Q: What does r2SCAN give for Sc3GaN4 (C2/m)?
A: The me* is 0.36 m0.

Task: estimate the PBE+D3(BJ) result for In3GaSe4 (Pm).
Answer: me* 0.07 m0